Calculated properties

According to DFT-r2SCAN, the C_O–H_i center in ordered Hf0.5Zr0.5O2 in Pc (polar orthorhombic phase, Hf and Zr in alternate (001) planes, charge +3, on the O site with 2 Zr at 2.04 to 2.16 Å and 1 Hf at 2.13 Å) (remark: such values missed their lab check, which had only other elements) has an initial-state Zr 3d binding-energy shift from the perfect crystal (one atom 2.3 Å from the defect's centre) of 0.93 eV, an initial-state Hf 4f binding-energy shift from the perfect crystal (one atom 2.5 Å from the defect's centre) of 0.08 eV, an initial-state Zr 3d binding-energy shift from the perfect crystal (one atom 2.8 Å from the defect's centre) of 0.36 eV, an initial-state Zr 3d binding-energy shift from the perfect crystal (one atom 3.1 Å from the defect's centre) of 0.49 eV, an initial-state Hf 4f binding-energy shift from the perfect crystal (one atom 3.1 Å from the defect's centre) of 0.50 eV and an initial-state Zr 3d binding-energy shift from the perfect crystal (one atom 3.2 Å from the defect's centre) of 0.61 eV.
According to DFT-r2SCAN, In_Zr in baddeleyite (ZrO2) (charge -1) (remark: such values missed their lab check, which had only other elements) has an initial-state Zr 3d binding-energy shift from the perfect crystal (one atom 3.9 Å from the defect's centre) of -0.29 eV.